{"compound": "V_O + 1H defect complex in a-InGaZnO4 (3 K/ps quench)", "method": "HSE06", "remark": "a learned potential made the glass; not checked against measurements; leaves out levels buried in the valence band; some of its traps are shallow in r2SCAN, and may ionise in a larger cell", "std. dev. over sites of the occupied defect KS level, charge -1 [eV]": 0.30}